Computed values

compound, space group, case, theory, workfunction [eV]
Hf5Mn4Fe, P4/mmm, "(110) surface, 8.8 Å film", DFT (r2SCAN), 4.16
Pt-Al compound Pt8Al, I4/mmm, "(100) face, slab thickness = 8.3 Å", DFT (PBEsol), 5.31
ordered Zr0.5Ti0.5SeTe, Pm, "sheet, thickness of 2 layers", DFT (r2SCAN), 5.14
Mo-Al compound Mo3Al8, C2/m, "(100) face, slab thickness = 9.0 Å", DFT (PBEsol), 4.15
Yb-Ni-Ga compound YbNiGa, Pnma, "(001) face, slab thickness = 14.7 Å", SOGGA, 2.60
hafnium titanium indium nitride HfTiInN, P-3m1, "(11-20) face, slab thickness = 7.9 Å", BEEF-vdW, 3.72
niobium gold carbide Nb2AuC, R3m, "(11-20) face, slab thickness = 7.8 Å", DFT (r2SCAN), 3.73
Ta-Co-Cu-Al compound TaCoCuAl, P4mm, "(110) face, slab thickness = 8.0 Å", DFT (r2SCAN), 4.47
Hf-Ti-Mo-Ni compound HfTiMoNi, -, "(110) film, approximately 9 Å thick, with Pt on the outermost Ni sites", DFT (r2SCAN), 4.50
CaPtP, P213, "(001) surface, 9.3 Å film", hybrid DFT (HSE06), 3.95
Mo-Al compound MoAl, -, "(100) film, approximately 8 Å thick, with Pt on the outermost Al sites", DFT (LDA), 4.43
palladium tin phosphide Pd7SnP2, Fmmm, "(110) face, slab thickness = 7.9 Å", hybrid DFT (HSE06), 4.62
Fe-Ni compound FeNi5, P4/mmm, "(110) face, slab thickness = 3.5 Å", DFT (LDA), 4.91
LaRhP, P63/mmc, "(11-20) surface, 8.2 Å film", MS1, 3.41
hafnium nickel germanide HfNiGe2, P4/nmm, "(100) face, slab thickness = 7.6 Å", SOGGA, 4.22
CaZnSn, F-43m, "(110) surface, 11.7 Å film", vdW-DF-cx, 3.66